RuSi (100)/OsSi (100) heterojunction by r2SCAN+rVV10 with HSE06 band edges => valence offset (film less substrate) -0.189 eV, conduction offset (film less substrate) -0.287 eV
Immm K2PtS2(011) on Fm-3m ThO2(111) by r2SCAN+rVV10 with HSE06 band edges => valence offset (film less substrate) 2.37 eV, conduction offset (film less substrate) -1.26 eV
hexagonal GaN (0001)A/rhombohedral MoS$_{2}$ (0001) heterojunction by r2SCAN+rVV10 with HSE06 band edges => valence offset (film less substrate) -2.01 eV, conduction offset (film less substrate) -0.219 eV
BeO (10-10)/Cs$_{2}$O (10-14) heterojunction, fit 3 by r2SCAN+rVV10 with HSE06 band edges => valence offset (film less substrate) -1.92 eV, conduction offset (film less substrate) 5.41 eV
Ar (100)/MgAs$_{4}$ (100) heterojunction by r2SCAN+rVV10 with HSE06 band edges => valence offset (film less substrate) -6.06 eV, conduction offset (film less substrate) 2.95 eV
hexagonal Si$_{3}$N$_{4}$ (0001)/GeSb$_{2}$Te$_{4}$ (0001) heterojunction, fit 2 by r2SCAN+rVV10 with HSE06 band edges => valence offset (film less substrate) -0.284 eV, conduction offset (film less substrate) 5.28 eV
CdF$_{2}$ (110)/cubic ZnS (110) heterojunction by r2SCAN+rVV10 with HSE06 band edges => valence offset (film less substrate) -3.19 eV, conduction offset (film less substrate) -1.37 eV
KCl (100)/KPrS$_{2}$ (10-14) heterojunction by r2SCAN+rVV10 with HSE06 band edges (remark: 4f levels left out) => valence offset (film less substrate) -2.50 eV, conduction offset (film less substrate) 1.02 eV